Computed values

Within transition-state theory on r²SCAN+rVV10, one HF molecule in amorphous SiO2 (densified) (remark: not checked against measurements; the glass is a bond-switching model; may hold only below about 10^4 Pa; uncertain by an order of magnitude or more; a real film may be far more permeable; in some cells a lower path may be missing) is found to have a common logarithm of the infinite-dilution permeability in mol m⁻¹ s⁻¹ Pa⁻¹ at T = 25 °C (median of 5 supercells) of -25.6.
The reaction N-[C4H8O]* + Mo(NtBu)2(NMe2)2 → N-Mo(NtBu)2(NMe2)* + [C4H8O]NMe2* (Mo(NtBu)2(NMe2)2 = bis(tert-butylimido)bis(dimethylamido)molybdenum) at a full inhibitor layer of butanal (bound by butanal → C4H8O*; 0.9 per nm²) on amorphous Si3N4, surface groups: 4.3 NH2/nm² + 4.3 NH/nm² (1.16 nm² surface unit cell) was studied in rev-vdW-DF2//r²SCAN+rVV10 (remark: not checked against measurements; from a constrained structure, not a true saddle; its edge-sharing tetrahedra may be unusually reactive; one patch of a glass that a learned potential made; the slab has a lower form), where its energy of the transition state with respect to the separated reactants equals 4.14 eV.
SiH2(NMe2)2 adsorbed on amorphous Al2O3 with 7.2 OH per nm² (associative (non-dissociative) adsorption at 0.90 nm⁻²) was studied in r²SCAN+rVV10 (remark: not checked against measurements; one small patch, and a learned potential made the glass; the surface is metastable, as it has a lower form), where its adsorption energy, negative when adsorption is favourable equals -1.37 eV.
the gas-phase dissociative ionization e⁻ + SnMe3(OH) → SnMe2(OH) + CH3⁺ + 2 e⁻ was studied in ωB97M-V//ωB97X-D3(BJ) (remark: not checked against measurements), where its reaction threshold energy from thermochemistry at 0 K equals 12.67 eV.